We ran r2SCAN meta-GGA on post-perovskite PtCaO3 and found that its computed bandgap is 1.7 eV.